## CoZnTe2 (space group P-4m2), +3% biaxial strain in the (001) plane, other dimensions held
CHGNet 0.3.0+D3(BJ) (machine-learned potential) results
ω_max(Γ) of the simulation cell: 167.8 cm^-1
strain energy E_s: 17.52 meV per atom
half-trace of the in-plane stress tensor (compression negative): 3.407 GPa

## ordered InTe0.5S0.5 (space group #40)
PET-OMat-S (machine-learned potential) results
ω_max(Γ) of the simulation cell: 284.2 cm^-1
E − E(Fmmm ordering): 0.154 meV per atom

## perovskite ZnKF3 (space group #221), in the KNiF3 lattice
MACE-MPA-0 (machine-learned potential) results
ω_max(Γ) of the simulation cell: 529.2 cm^-1

## SnTiSrBaO6 (space group #131)
MACE-MPA-0 (machine-learned potential) results
ω_max(Γ) of the simulation cell: 742.5 cm^-1

## PbTiO3 (space group I4/mcm)
DFT-PBEsol results
ω_max(Γ) of the simulation cell: 788.9 cm^-1

## FeTeO4 (space group #65)
PET-OMat-S (machine-learned potential) results
remark: not the ground state
ω_max(Γ) of the simulation cell: 668.8 cm^-1

## PtGe (space group P213)
MACE-MPA-0 (machine-learned potential) results
ω_max(Γ) of the simulation cell: 158.7 cm^-1

## CdCsI2Br (space group #5)
DFT-PBEsol results
ω_max(Γ) of the simulation cell: 149.2 cm^-1
E − E(Pmmm ordering): 7.589 meV per atom

## MnMgSe2 (space group #115), external pressure of 0.5 GPa
DFT-PBE results
ω_max(Γ) of the simulation cell: 283.1 cm^-1
maximum local spin moment: 4.057 Bohr magnetons

## δ-HfN
PET-OMat-S (machine-learned potential) results
ω_max(Γ) of the simulation cell: 474.1 cm^-1

## FeNaKF4 (space group #38)
SevenNet-l3i5 (machine-learned potential) results
ω_max(Γ) of the simulation cell: 475.7 cm^-1

## α-FeF3, +3% biaxial strain parallel to (0001), zero out-of-plane strain
PET-OMat-S (machine-learned potential) results
remark: doubtful: the cell's symmetry or starting geometry may have kept it from a lower structure
ω_max(Γ) of the simulation cell: 665.6 cm^-1
strain energy E_s: 12.26 meV per atom
half-trace of the in-plane stress tensor (compression negative): -2.669 GPa

## ordered AlP0.5As0.5 (space group #216)
GFN1-xTB (tight binding) results
ω_max(Γ) of the simulation cell: 388.3 cm^-1
E − E(P-4m2 ordering): 2.629 meV per atom

## MgO, isolated sheet
DFT-PBEsol results
ω_max(Γ) of the simulation cell: 652.2 cm^-1

## Nb3CN2 (space group Pmmm)
MACE-MPA-0 (machine-learned potential) results
ω_max(Γ) of the simulation cell: 580.8 cm^-1
E − E(Pmmn ordering): 14.67 meV per atom

## rock-salt ZnO (space group Fm-3m)
DFT-PBEsol results
ω_max(Γ) of the simulation cell: 500.8 cm^-1